Simulation summary

r2SCAN meta-GGA run on La₂CdAl₃ (P6₃/mmc) finished: formation enthalpy = -0.48 eV per atom
r2SCAN+rVV10 run on NiGeSe₃ (R3̄) finished: formation enthalpy = -0.26 eV per atom